Calculated properties

According to ωB97M(2)//PBE0-D3(BJ), the gas-phase reaction SnF(OH)3 → Sn(OH)3 + F has an enthalpy of bond dissociation at 298 K of 472.5 kJ mol⁻¹. According to r2SCAN-D4//PBE0-D3(BJ), the gas-phase reaction WF2Cl4 → WFCl4 + F has an enthalpy of bond dissociation at 298 K of 415.5 kJ mol⁻¹. At the r2SCAN-D4//PBE0-D3(BJ) level, the gas-phase reaction InMe2(OCH2CF3) → InMe2 + OCH2CF3 (remark: not checked against measurements) shows an enthalpy of bond dissociation at 298 K of 340.3 kJ mol⁻¹. At the r2SCAN-D4//PBE0-D3(BJ) level, the gas-phase reaction NbF5(C2H4) → NbF5 + C2H4 (remark: not checked against measurements) shows an enthalpy of bond dissociation at 298 K of 34.9 kJ mol⁻¹.